At the vdW-DF level, Mg4TiIn (Amm2) (remark: doubtful: it includes the strain energy of another functional's geometry) shows an energy of mixing from Ti5In and Mg5In in the Amm2 structure of 92.12 meV/atom.